Relaxed structures from a DFT study of the etch step (*O)2SiF2 + HF(g) + NH3(g) → (*O)SiF3 + *OH + NH3(g) (HF breaking the Si-O back bond, with NH3 as the proton's relay; once the site has reacted with 1 HF) on α-quartz SiO2(10-10) with 7.6 vicinal silanols per nm²

They can include metastable forms, forms that only their symmetry keeps from distorting, and reference structures, such as a clean host or a free molecule. Many lattices were held, and may come from another functional. Learned potentials proposed many of the starting structures, and made any amorphous part.

A slab (2 F, 20 H, 69 O and 30 Si atoms), relaxed in r2SCAN+rVV10 with the first 50 atoms held:
121
Lattice="11.1211 0 0 0.9374 11.7659 0 0 0 27.5" pbc="T T F"
O 2.27 1.44 6
O 9.13 3.794 6
O 4.869 6.147 6
O 11.729 8.5 6
O 7.468 10.853 6
H 9.507 0.821 6.15
H 1.326 1.627 6.058
H 5.245 3.174 6.15
H 8.186 3.98 6.058
H 0.985 5.527 6.15
H 3.925 6.333 6.058
H 7.845 7.88 6.15
H 10.785 8.686 6.058
H 3.584 10.234 6.15
H 6.524 11.04 6.058
O 10.154 1.363 6.607
O 5.893 3.716 6.607
O 1.633 6.069 6.607
O 8.493 8.422 6.607
O 4.232 10.776 6.607
Si 2.844 0.477 7.166
Si 9.704 2.83 7.166
Si 5.443 5.183 7.166
Si 1.182 7.536 7.166
Si 8.042 9.889 7.166
O 4.239 1.069 7.729
O 11.099 3.422 7.729
O 6.838 5.776 7.729
O 2.577 8.129 7.729
O 9.437 10.482 7.729
O 1.736 0.404 8.335
O 8.596 2.757 8.335
O 4.335 5.111 8.335
O 11.195 7.464 8.335
O 6.935 9.817 8.335
O 6.589 1.14 8.897
O 2.328 3.493 8.897
O 9.188 5.846 8.897
O 4.928 8.199 8.897
O 11.788 10.553 8.897
Si 5.005 1.33 9.123
Si 0.744 3.684 9.123
Si 7.604 6.037 9.123
Si 3.343 8.39 9.123
Si 10.203 10.743 9.123
Si 8.002 1.723 9.425
Si 3.741 4.076 9.425
Si 10.601 6.429 9.425
Si 6.34 8.782 9.425
Si 2.079 11.135 9.425
O 9.01 0.484 9.649
O 4.744 2.835 9.653
O 0.48 5.186 9.655
O 7.347 7.544 9.652
O 3.085 9.898 9.66
O 4.471 0.272 10.212
O 11.328 2.615 10.216
O 7.051 4.983 10.208
O 2.776 7.348 10.218
O 9.656 9.695 10.219
O 0.999 0.144 10.843
O 7.796 2.502 10.82
O 3.548 4.871 10.812
O 10.391 7.212 10.816
O 6.087 9.55 10.818
Si 0.689 1.647 11.416
Si 7.498 3.987 11.391
Si 3.176 6.33 11.403
Si 10.035 8.673 11.406
Si 5.726 11.01 11.418
H 3.577 11.105 11.93
O 2.066 2.213 12.041
O 8.849 4.549 12.082
O 4.478 6.917 12.17
O 11.338 9.212 12.202
O 7.018 11.471 12.256
O 6.272 3.919 12.431
O 1.908 6.191 12.387
O 8.749 8.551 12.375
O 4.423 10.978 12.384
O 10.633 1.547 12.507
O 9.521 11.716 12.996
O 4.359 2.341 13.33
Si 7.048 0.186 13.432
O 11.132 4.642 13.403
O 6.83 7.017 13.37
Si 2.761 2.542 13.479
Si 9.548 4.891 13.501
Si 9.951 0.598 13.631
Si 5.245 7.181 13.56
Si 8.292 7.657 13.646
Si 5.811 2.96 13.654
Si 1.471 5.292 13.67
O 2.418 9.195 13.661
Si 0.832 9.54 13.657
O 6.857 1.741 13.791
O 2.527 4.093 13.857
O 9.328 6.446 13.864
O 11.858 11.114 13.967
O 4.972 8.695 14.085
O 2.111 1.656 14.651
O 8.945 3.954 14.691
O 4.743 6.132 14.71
Si 3.64 9.345 14.687
H 2.37 0.736 14.773
O 11.306 8.615 14.827
O 7.612 11.081 14.78
H 8.008 4.037 14.944
O 9.649 1.363 15.003
H 9.425 2.315 14.972
O 5.979 3.779 15.042
O 1.612 6.185 15.01
H 3.832 6.193 15.043
O 8.418 8.546 14.993
H 10.356 8.657 15.046
H 8.049 9.458 14.971
H 5.513 4.642 15.078
H 1.097 7.01 15.089
F 3.912 10.831 15.145
H 7.718 11.56 15.609
F 3.263 8.591 16.023

A slab (3 F, 24 H, 1 N, 69 O and 30 Si atoms), relaxed in r2SCAN+rVV10 with the first 50 atoms held:
127
Lattice="11.1211 0 0 0.9374 11.7659 0 0 0 27.5" pbc="T T F"
O 2.27 1.44 6
O 9.13 3.794 6
O 4.869 6.147 6
O 11.729 8.5 6
O 7.468 10.853 6
H 9.507 0.821 6.15
H 1.326 1.627 6.058
H 5.245 3.174 6.15
H 8.186 3.98 6.058
H 0.985 5.527 6.15
H 3.925 6.333 6.058
H 7.845 7.88 6.15
H 10.785 8.686 6.058
H 3.584 10.234 6.15
H 6.524 11.04 6.058
O 10.154 1.363 6.607
O 5.893 3.716 6.607
O 1.633 6.069 6.607
O 8.493 8.422 6.607
O 4.232 10.776 6.607
Si 2.844 0.477 7.166
Si 9.704 2.83 7.166
Si 5.443 5.183 7.166
Si 1.182 7.536 7.166
Si 8.042 9.889 7.166
O 4.239 1.069 7.729
O 11.099 3.422 7.729
O 6.838 5.776 7.729
O 2.577 8.129 7.729
O 9.437 10.482 7.729
O 1.736 0.404 8.335
O 8.596 2.757 8.335
O 4.335 5.111 8.335
O 11.195 7.464 8.335
O 6.935 9.817 8.335
O 6.589 1.14 8.897
O 2.328 3.493 8.897
O 9.188 5.846 8.897
O 4.928 8.199 8.897
O 11.788 10.553 8.897
Si 5.005 1.33 9.123
Si 0.744 3.684 9.123
Si 7.604 6.037 9.123
Si 3.343 8.39 9.123
Si 10.203 10.743 9.123
Si 8.002 1.723 9.425
Si 3.741 4.076 9.425
Si 10.601 6.429 9.425
Si 6.34 8.782 9.425
Si 2.079 11.135 9.425
O 9.012 0.484 9.646
O 4.744 2.836 9.655
O 0.482 5.187 9.654
O 7.344 7.542 9.654
O 3.083 9.897 9.657
O 4.46 0.267 10.197
O 0.208 2.619 10.221
O 7.053 4.986 10.219
O 2.783 7.352 10.221
O 9.65 9.694 10.218
O 1.004 0.147 10.842
O 7.801 2.496 10.819
O 3.545 4.876 10.812
O 10.381 7.21 10.815
O 6.106 9.555 10.82
Si 0.669 1.643 11.424
Si 7.492 3.973 11.395
Si 3.158 6.329 11.407
Si 10.032 8.674 11.403
Si 5.729 11.018 11.412
H 3.574 11.159 11.889
O 2.034 2.207 12.078
O 8.843 4.529 12.092
O 4.445 6.901 12.216
O 11.337 9.21 12.192
O 4.404 10.96 12.346
O 6.998 11.528 12.252
O 6.269 3.869 12.436
O 1.86 6.207 12.355
O 8.752 8.551 12.384
O 10.591 1.525 12.485
O 9.494 11.706 13.062
O 4.327 2.331 13.357
O 11.131 4.634 13.43
O 6.815 7.045 13.409
Si 7.011 0.146 13.495
Si 2.736 2.58 13.501
Si 9.541 4.868 13.509
Si 9.941 0.588 13.645
Si 5.23 7.244 13.574
Si 8.301 7.653 13.648
O 2.416 9.152 13.65
Si 0.84 9.533 13.644
Si 5.789 2.931 13.674
Si 1.461 5.317 13.654
O 2.564 4.157 13.813
O 6.801 1.699 13.879
O 9.313 6.425 13.86
O 11.872 11.109 13.949
O 4.985 8.781 14.044
Si 3.65 9.447 14.638
O 2.044 1.801 14.72
O 8.934 3.944 14.705
O 4.738 6.264 14.802
O 11.311 8.61 14.817
O 7.68 10.951 14.771
H 2.201 0.86 14.856
H 7.987 4.003 14.928
H 8.171 9.487 14.938
O 9.725 1.367 15.022
H 9.456 2.305 15
O 5.947 3.815 15.029
H 5.484 4.677 15.032
O 1.624 6.219 14.99
H 3.784 6.23 15.002
O 8.451 8.522 15.011
H 10.361 8.652 15.036
F 3.764 10.977 14.976
H 1.109 7.047 15.061
H 6.888 10.919 15.379
F 3.346 8.74 16.023
F 5.892 10.389 16.45
H 7.212 7.86 16.648
H 5.607 7.466 16.683
H 6.066 9.348 16.768
N 6.314 8.083 17.076
H 6.369 7.92 18.075

A slab (3 F, 24 H, 1 N, 69 O and 30 Si atoms), relaxed in r2SCAN+rVV10 with the first 50 atoms held:
127
Lattice="11.1211 0 0 0.9374 11.7659 0 0 0 27.5" pbc="T T F"
O 2.27 1.44 6
O 9.13 3.794 6
O 4.869 6.147 6
O 11.729 8.5 6
O 7.468 10.853 6
H 9.507 0.821 6.15
H 1.326 1.627 6.058
H 5.245 3.174 6.15
H 8.186 3.98 6.058
H 0.985 5.527 6.15
H 3.925 6.333 6.058
H 7.845 7.88 6.15
H 10.785 8.686 6.058
H 3.584 10.234 6.15
H 6.524 11.04 6.058
O 10.154 1.363 6.607
O 5.893 3.716 6.607
O 1.633 6.069 6.607
O 8.493 8.422 6.607
O 4.232 10.776 6.607
Si 2.844 0.477 7.166
Si 9.704 2.83 7.166
Si 5.443 5.183 7.166
Si 1.182 7.536 7.166
Si 8.042 9.889 7.166
O 4.239 1.069 7.729
O 11.099 3.422 7.729
O 6.838 5.776 7.729
O 2.577 8.129 7.729
O 9.437 10.482 7.729
O 1.736 0.404 8.335
O 8.596 2.757 8.335
O 4.335 5.111 8.335
O 11.195 7.464 8.335
O 6.935 9.817 8.335
O 6.589 1.14 8.897
O 2.328 3.493 8.897
O 9.188 5.846 8.897
O 4.928 8.199 8.897
O 11.788 10.553 8.897
Si 5.005 1.33 9.123
Si 0.744 3.684 9.123
Si 7.604 6.037 9.123
Si 3.343 8.39 9.123
Si 10.203 10.743 9.123
Si 8.002 1.723 9.425
Si 3.741 4.076 9.425
Si 10.601 6.429 9.425
Si 6.34 8.782 9.425
Si 2.079 11.135 9.425
O 9.007 0.483 9.646
O 4.747 2.836 9.657
O 0.481 5.187 9.652
O 7.343 7.543 9.658
O 3.085 9.897 9.662
O 4.433 0.259 10.177
O 0.214 2.624 10.229
O 7.068 4.987 10.224
O 2.767 7.342 10.198
O 9.69 9.698 10.243
O 0.994 0.145 10.84
O 7.818 2.502 10.821
O 3.505 4.859 10.809
O 10.384 7.202 10.819
O 6.09 9.562 10.821
Si 0.669 1.636 11.427
Si 7.518 3.98 11.4
Si 3.145 6.325 11.385
Si 10.123 8.68 11.419
Si 5.754 11.041 11.397
O 2.032 2.18 12.099
O 8.867 4.537 12.108
O 4.477 6.851 12.137
H 3.633 11.085 12.057
O 7.073 11.588 12.135
O 11.474 9.164 12.156
O 6.291 3.883 12.436
O 1.861 6.251 12.356
O 8.865 8.582 12.442
O 10.583 1.523 12.486
O 4.516 11.058 12.45
O 9.51 11.676 13.093
O 4.348 2.321 13.329
O 6.842 7.031 13.303
Si 7.024 0.168 13.429
Si 2.759 2.601 13.493
O 11.165 4.665 13.455
Si 9.571 4.869 13.526
Si 5.25 7.271 13.47
Si 9.976 0.55 13.639
Si 8.308 7.642 13.624
O 2.601 9.173 13.633
Si 1.031 9.508 13.597
Si 5.799 2.935 13.657
O 2.626 4.193 13.738
Si 1.506 5.341 13.653
O 6.826 1.709 13.859
O 9.304 6.416 13.912
O 5.034 8.794 13.899
O 11.898 11.071 13.886
O 8.982 3.915 14.711
Si 3.842 9.613 14.714
O 7.549 10.955 14.677
O 2.092 1.914 14.775
O 4.785 6.315 14.753
O 11.47 8.574 14.766
H 2.117 0.954 14.898
H 8.034 3.96 14.925
H 3.825 6.307 14.949
H 8.086 9.486 14.882
O 9.773 1.315 15.032
H 9.529 2.259 15.009
O 5.931 3.814 15.019
H 5.48 4.682 14.988
O 1.716 6.208 15.004
O 8.32 8.516 15.012
H 10.541 8.68 15.006
H 6.612 10.899 14.964
F 3.199 11.079 14.963
H 1.249 7.067 15.069
F 5.194 10.288 15.675
F 3.42 8.682 15.969
H 7.108 8.077 16.217
H 5.601 7.308 16.26
H 5.72 8.956 16.508
N 6.182 8.039 16.701
H 6.28 7.876 17.698

A slab (3 F, 24 H, 1 N, 69 O and 30 Si atoms), relaxed in r2SCAN+rVV10 with the first 50 atoms held:
127
Lattice="11.1211 0 0 0.9374 11.7659 0 0 0 27.5" pbc="T T F"
O 2.27 1.44 6
O 9.13 3.794 6
O 4.869 6.147 6
O 11.729 8.5 6
O 7.468 10.853 6
H 9.507 0.821 6.15
H 1.326 1.627 6.058
H 5.245 3.174 6.15
H 8.186 3.98 6.058
H 0.985 5.527 6.15
H 3.925 6.333 6.058
H 7.845 7.88 6.15
H 10.785 8.686 6.058
H 3.584 10.234 6.15
H 6.524 11.04 6.058
O 10.154 1.363 6.607
O 5.893 3.716 6.607
O 1.633 6.069 6.607
O 8.493 8.422 6.607
O 4.232 10.776 6.607
Si 2.844 0.477 7.166
Si 9.704 2.83 7.166
Si 5.443 5.183 7.166
Si 1.182 7.536 7.166
Si 8.042 9.889 7.166
O 4.239 1.069 7.729
O 11.099 3.422 7.729
O 6.838 5.776 7.729
O 2.577 8.129 7.729
O 9.437 10.482 7.729
O 1.736 0.404 8.335
O 8.596 2.757 8.335
O 4.335 5.111 8.335
O 11.195 7.464 8.335
O 6.935 9.817 8.335
O 6.589 1.14 8.897
O 2.328 3.493 8.897
O 9.188 5.846 8.897
O 4.928 8.199 8.897
O 11.788 10.553 8.897
Si 5.005 1.33 9.123
Si 0.744 3.684 9.123
Si 7.604 6.037 9.123
Si 3.343 8.39 9.123
Si 10.203 10.743 9.123
Si 8.002 1.723 9.425
Si 3.741 4.076 9.425
Si 10.601 6.429 9.425
Si 6.34 8.782 9.425
Si 2.079 11.135 9.425
O 9.006 0.482 9.645
O 4.749 2.837 9.653
O 0.479 5.186 9.655
O 7.343 7.544 9.659
O 3.087 9.897 9.663
O 4.435 0.27 10.197
O 0.221 2.619 10.222
O 7.075 4.985 10.223
O 2.751 7.337 10.186
O 9.693 9.695 10.243
O 1.001 0.144 10.842
O 7.825 2.505 10.821
O 3.495 4.852 10.809
O 10.378 7.197 10.821
O 6.088 9.569 10.819
Si 0.707 1.648 11.418
Si 7.529 3.985 11.402
Si 3.158 6.328 11.371
Si 10.155 8.683 11.414
Si 5.762 11.043 11.411
H 3.637 11.104 12.048
O 2.09 2.183 12.056
O 8.877 4.541 12.115
O 4.517 6.86 12.057
O 11.54 9.158 12.093
O 7.075 11.582 12.156
O 6.297 3.89 12.431
O 1.905 6.257 12.381
O 10.646 1.577 12.503
O 8.94 8.609 12.489
O 4.508 11.057 12.471
O 9.56 11.725 12.988
O 6.894 6.982 13.175
O 4.38 2.307 13.334
Si 7.089 0.186 13.399
O 11.188 4.676 13.445
Si 5.31 7.255 13.389
Si 2.788 2.576 13.476
Si 9.594 4.872 13.529
O 2.701 9.227 13.5
Si 1.121 9.526 13.516
Si 10.013 0.563 13.601
Si 8.315 7.626 13.604
Si 5.826 2.937 13.654
O 2.635 4.161 13.749
Si 1.537 5.329 13.662
O 6.87 1.722 13.838
O 5.132 8.788 13.789
O 11.923 11.072 13.814
O 9.323 6.418 13.931
Si 3.961 9.723 14.536
O 2.105 1.845 14.723
O 9.021 3.906 14.713
O 4.852 6.296 14.661
O 11.61 8.579 14.707
O 7.689 10.977 14.668
H 2.141 0.882 14.849
H 8.073 9.484 14.834
H 8.07 3.937 14.917
H 3.904 6.312 14.892
H 6.73 10.913 14.898
O 9.773 1.278 15.015
H 9.552 2.227 15.008
O 5.96 3.819 15.015
H 5.533 4.701 14.955
O 1.744 6.189 15.019
O 8.178 8.491 14.991
H 10.701 8.719 14.993
F 3.085 11.025 15.022
H 1.305 7.064 15.051
F 5.261 10.549 15.294
F 3.668 8.752 15.844
H 6.903 8.244 16.039
H 5.205 8.307 16.368
N 6.148 8.139 16.777
H 6.182 7.2 17.166
H 6.307 8.828 17.508

A slab (3 F, 24 H, 1 N, 69 O and 30 Si atoms), relaxed in r2SCAN+rVV10 with the first 50 atoms held:
127
Lattice="11.1211 0 0 0.9374 11.7659 0 0 0 27.5" pbc="T T F"
O 2.27 1.44 6
O 9.13 3.794 6
O 4.869 6.147 6
O 11.729 8.5 6
O 7.468 10.853 6
H 9.507 0.821 6.15
H 1.326 1.627 6.058
H 5.245 3.174 6.15
H 8.186 3.98 6.058
H 0.985 5.527 6.15
H 3.925 6.333 6.058
H 7.845 7.88 6.15
H 10.785 8.686 6.058
H 3.584 10.234 6.15
H 6.524 11.04 6.058
O 10.154 1.363 6.607
O 5.893 3.716 6.607
O 1.633 6.069 6.607
O 8.493 8.422 6.607
O 4.232 10.776 6.607
Si 2.844 0.477 7.166
Si 9.704 2.83 7.166
Si 5.443 5.183 7.166
Si 1.182 7.536 7.166
Si 8.042 9.889 7.166
O 4.239 1.069 7.729
O 11.099 3.422 7.729
O 6.838 5.776 7.729
O 2.577 8.129 7.729
O 9.437 10.482 7.729
O 1.736 0.404 8.335
O 8.596 2.757 8.335
O 4.335 5.111 8.335
O 11.195 7.464 8.335
O 6.935 9.817 8.335
O 6.589 1.14 8.897
O 2.328 3.493 8.897
O 9.188 5.846 8.897
O 4.928 8.199 8.897
O 11.788 10.553 8.897
Si 5.005 1.33 9.123
Si 0.744 3.684 9.123
Si 7.604 6.037 9.123
Si 3.343 8.39 9.123
Si 10.203 10.743 9.123
Si 8.002 1.723 9.425
Si 3.741 4.076 9.425
Si 10.601 6.429 9.425
Si 6.34 8.782 9.425
Si 2.079 11.135 9.425
O 0.486 5.191 9.645
O 9.003 0.481 9.652
O 4.747 2.836 9.655
O 7.347 7.544 9.655
O 3.082 9.894 9.654
O 4.405 0.278 10.2
O 11.323 2.639 10.234
O 7.028 4.984 10.193
O 2.769 7.346 10.219
O 9.693 9.693 10.237
O 0.946 0.159 10.818
O 7.802 2.509 10.816
O 3.575 4.885 10.816
O 10.424 7.202 10.823
O 6.118 9.561 10.819
Si 0.674 1.64 11.417
Si 7.476 3.989 11.373
Si 3.18 6.338 11.411
Si 10.088 8.665 11.407
Si 5.881 11.067 11.365
O 7.31 11.683 11.837
O 2.042 2.216 12.067
O 8.817 4.569 12.062
O 4.447 7 12.184
O 11.397 9.171 12.231
O 6.252 3.913 12.413
O 1.932 6.157 12.416
O 8.786 8.533 12.354
O 10.61 1.543 12.509
O 4.857 11.02 12.624
H 4.732 10.141 13.035
O 9.577 11.647 13.175
Si 7.071 0.194 13.262
O 4.355 2.352 13.335
O 11.117 4.583 13.319
O 6.857 6.917 13.261
Si 2.753 2.523 13.495
Si 9.543 4.858 13.471
Si 5.286 7.202 13.54
Si 5.822 2.941 13.634
Si 8.293 7.593 13.571
Si 10.018 0.607 13.691
O 6.865 1.715 13.737
Si 1.432 5.251 13.668
Si 11.85 9.522 13.74
O 2.483 4.058 13.935
O 9.347 6.416 13.865
O 11.939 11.116 13.96
O 5.124 8.715 14.114
O 2.258 9.053 14.125
H 6.371 10.89 14.288
O 7.335 10.95 14.384
H 2.406 0.644 14.663
O 2.17 1.577 14.665
O 8.95 3.924 14.666
O 4.816 6.129 14.692
O 11.001 8.687 14.836
H 7.953 9.446 14.751
H 8.006 3.978 14.907
O 8.311 8.535 14.905
H 9.526 2.33 15.019
O 6.026 3.754 15.025
H 5.574 4.625 15.05
O 1.407 6.154 15.012
H 0.804 6.916 15.039
H 10.035 8.755 14.978
O 9.806 1.395 15.063
H 3.944 6.26 15.093
H 5.531 8.853 15.063
F 3.888 10.611 15.513
Si 2.835 9.43 15.571
F 3.453 8.173 16.292
H 6.992 8.561 16.632
N 6.11 9.061 16.567
F 1.743 9.957 16.568
H 6.3 10.03 16.805
H 5.481 8.69 17.27

A slab (3 F, 24 H, 1 N, 69 O and 30 Si atoms), relaxed in r2SCAN+rVV10 with the first 50 atoms held:
127
Lattice="11.1211 0 0 0.9374 11.7659 0 0 0 27.5" pbc="T T F"
O 2.27 1.44 6
O 9.13 3.794 6
O 4.869 6.147 6
O 11.729 8.5 6
O 7.468 10.853 6
H 9.507 0.821 6.15
H 1.326 1.627 6.058
H 5.245 3.174 6.15
H 8.186 3.98 6.058
H 0.985 5.527 6.15
H 3.925 6.333 6.058
H 7.845 7.88 6.15
H 10.785 8.686 6.058
H 3.584 10.234 6.15
H 6.524 11.04 6.058
O 10.154 1.363 6.607
O 5.893 3.716 6.607
O 1.633 6.069 6.607
O 8.493 8.422 6.607
O 4.232 10.776 6.607
Si 2.844 0.477 7.166
Si 9.704 2.83 7.166
Si 5.443 5.183 7.166
Si 1.182 7.536 7.166
Si 8.042 9.889 7.166
O 4.239 1.069 7.729
O 11.099 3.422 7.729
O 6.838 5.776 7.729
O 2.577 8.129 7.729
O 9.437 10.482 7.729
O 1.736 0.404 8.335
O 8.596 2.757 8.335
O 4.335 5.111 8.335
O 11.195 7.464 8.335
O 6.935 9.817 8.335
O 6.589 1.14 8.897
O 2.328 3.493 8.897
O 9.188 5.846 8.897
O 4.928 8.199 8.897
O 11.788 10.553 8.897
Si 5.005 1.33 9.123
Si 0.744 3.684 9.123
Si 7.604 6.037 9.123
Si 3.343 8.39 9.123
Si 10.203 10.743 9.123
Si 8.002 1.723 9.425
Si 3.741 4.076 9.425
Si 10.601 6.429 9.425
Si 6.34 8.782 9.425
Si 2.079 11.135 9.425
O 9.012 0.485 9.646
O 4.745 2.836 9.654
O 0.483 5.186 9.656
O 7.344 7.542 9.652
O 3.082 9.896 9.664
O 4.45 0.265 10.19
O 11.312 2.615 10.208
O 7.058 4.986 10.22
O 2.789 7.346 10.224
O 9.654 9.693 10.215
O 0.986 0.142 10.84
O 7.805 2.502 10.82
O 3.56 4.869 10.817
O 10.397 7.214 10.815
O 6.096 9.559 10.817
Si 0.649 1.637 11.407
Si 7.55 3.991 11.39
Si 3.212 6.334 11.407
Si 10.035 8.675 11.404
Si 5.758 11.032 11.41
H 3.616 11.045 11.94
O 2.02 2.213 12.042
O 8.926 4.554 12.029
O 4.529 6.916 12.156
O 11.339 9.216 12.196
O 7.06 11.557 12.182
O 1.962 6.195 12.415
O 8.749 8.55 12.369
O 4.466 11.005 12.4
O 10.592 1.53 12.491
O 6.389 3.927 12.506
O 9.507 11.705 13.078
O 4.379 2.361 13.172
Si 2.795 2.546 13.42
O 11.179 4.635 13.395
O 6.86 7.023 13.41
Si 7.013 0.125 13.489
Si 9.595 4.898 13.461
Si 5.818 2.923 13.64
Si 5.274 7.196 13.558
O 2.429 9.178 13.634
Si 0.843 9.537 13.649
Si 9.95 0.588 13.652
Si 1.511 5.286 13.681
Si 8.329 7.667 13.662
O 9.365 6.444 13.834
O 6.8 1.682 13.893
O 2.561 4.077 13.878
O 11.891 11.116 13.952
O 4.976 8.702 14.081
H 2.366 0.682 14.617
O 8.973 3.951 14.639
O 2.262 1.643 14.656
O 4.743 6.143 14.7
Si 3.635 9.333 14.68
O 7.565 10.931 14.72
O 11.328 8.613 14.823
H 8.062 4.092 14.934
O 9.761 1.386 15.026
H 9.469 2.316 14.981
H 5.403 4.646 14.994
O 1.637 6.164 15.034
H 3.836 6.24 15.037
O 8.5 8.544 15.002
H 10.375 8.659 15.048
H 8.116 9.471 14.978
O 5.797 3.741 15.051
H 1.13 6.997 15.103
F 3.85 10.825 15.143
H 7.025 11.271 15.533
F 3.256 8.557 16.003
H 3.34 1.963 16.332
H 4.797 2.73 16.477
F 6.304 11.65 16.667
H 4.794 0.919 16.772
N 4.209 1.992 16.872
H 3.998 2.209 17.84

A slab (3 F, 24 H, 1 N, 69 O and 30 Si atoms), relaxed in r2SCAN+rVV10 with the first 50 atoms held:
127
Lattice="11.1211 0 0 0.9374 11.7659 0 0 0 27.5" pbc="T T F"
O 2.27 1.44 6
O 9.13 3.794 6
O 4.869 6.147 6
O 11.729 8.5 6
O 7.468 10.853 6
H 9.507 0.821 6.15
H 1.326 1.627 6.058
H 5.245 3.174 6.15
H 8.186 3.98 6.058
H 0.985 5.527 6.15
H 3.925 6.333 6.058
H 7.845 7.88 6.15
H 10.785 8.686 6.058
H 3.584 10.234 6.15
H 6.524 11.04 6.058
O 10.154 1.363 6.607
O 5.893 3.716 6.607
O 1.633 6.069 6.607
O 8.493 8.422 6.607
O 4.232 10.776 6.607
Si 2.844 0.477 7.166
Si 9.704 2.83 7.166
Si 5.443 5.183 7.166
Si 1.182 7.536 7.166
Si 8.042 9.889 7.166
O 4.239 1.069 7.729
O 11.099 3.422 7.729
O 6.838 5.776 7.729
O 2.577 8.129 7.729
O 9.437 10.482 7.729
O 1.736 0.404 8.335
O 8.596 2.757 8.335
O 4.335 5.111 8.335
O 11.195 7.464 8.335
O 6.935 9.817 8.335
O 6.589 1.14 8.897
O 2.328 3.493 8.897
O 9.188 5.846 8.897
O 4.928 8.199 8.897
O 11.788 10.553 8.897
Si 5.005 1.33 9.123
Si 0.744 3.684 9.123
Si 7.604 6.037 9.123
Si 3.343 8.39 9.123
Si 10.203 10.743 9.123
Si 8.002 1.723 9.425
Si 3.741 4.076 9.425
Si 10.601 6.429 9.425
Si 6.34 8.782 9.425
Si 2.079 11.135 9.425
O 9.012 0.485 9.648
O 7.347 7.543 9.649
O 4.744 2.836 9.657
O 0.479 5.184 9.658
O 3.082 9.896 9.659
O 4.46 0.269 10.2
O 11.318 2.613 10.203
O 7.037 4.99 10.222
O 2.782 7.344 10.213
O 9.661 9.695 10.222
O 1.007 0.147 10.839
O 7.792 2.503 10.817
O 3.535 4.868 10.816
O 10.398 7.21 10.817
O 6.111 9.559 10.818
Si 0.636 1.633 11.401
Si 7.462 3.972 11.4
Si 3.182 6.335 11.403
Si 10.048 8.673 11.408
Si 5.772 11.03 11.416
H 3.636 11.139 11.98
O 1.966 2.215 12.113
O 8.8 4.544 12.107
O 4.493 6.904 12.166
O 11.359 9.216 12.19
O 7.087 11.554 12.181
O 10.525 1.507 12.419
O 6.237 3.84 12.449
O 1.901 6.233 12.379
O 8.769 8.546 12.38
O 4.49 10.992 12.408
O 9.482 11.743 13.227
O 4.268 2.312 13.415
O 11.129 4.63 13.363
O 6.849 7.014 13.366
Si 6.96 0.128 13.537
Si 2.682 2.587 13.514
Si 9.544 4.89 13.496
Si 5.266 7.204 13.548
Si 9.973 0.602 13.648
Si 0.866 9.551 13.641
Si 5.745 2.916 13.688
Si 1.443 5.339 13.652
Si 8.31 7.664 13.661
O 2.446 9.195 13.659
O 2.527 4.161 13.844
O 6.746 1.686 13.933
O 9.34 6.439 13.871
O 11.914 11.134 13.918
O 4.994 8.713 14.06
O 2.088 1.711 14.745
O 8.98 3.935 14.699
O 4.757 6.161 14.71
Si 3.673 9.368 14.688
O 7.446 10.918 14.727
O 11.308 8.658 14.818
H 1.136 1.691 14.929
O 10.049 1.479 15.002
H 9.627 2.364 14.992
H 8.054 4.015 14.977
H 5.44 4.687 15.016
O 1.519 6.212 15.006
O 8.445 8.55 14.998
H 10.352 8.714 15.026
H 8.034 9.463 14.967
O 5.842 3.785 15.063
H 3.866 6.278 15.075
H 1.023 7.052 15.07
F 3.923 10.833 15.177
H 7.126 11.278 15.654
F 3.3 8.548 15.993
H 3.43 1.585 16.18
H 4.722 2.596 16.438
H 4.995 0.835 16.841
N 4.225 1.778 16.797
F 6.725 11.706 16.885
H 3.873 1.991 17.724
